compound	symmetry	theory	interband ε2 (0.5 eV)	interband ε2 (0.75 eV)	interband ε2 (1 eV)	interband ε2 (1.25 eV)	interband ε2 (1.5 eV)	interband ε2 (2 eV)
Y4RhAu3	P4/mmm	r2SCAN	63	38	22	11	6.8	5.8